We ran r²SCAN+rVV10 on LuO3 (Cmcm) (biaxial ε_∥ = -2%, (001) plane) and found that its electronic DOS in a window of about ±0.2 eV centered on the Fermi energy is 0.826 states/eV per atom, its strain energy per atom is 0.102 meV atom⁻¹ and its average in-plane stress (tensile positive) is -0.540 GPa.
We ran HSE06 on ZrPtPdZn (F-43m) and found that its minimum optical phonon frequency ω_min at the Γ point (imaginary modes negative) is 82.44 cm-1.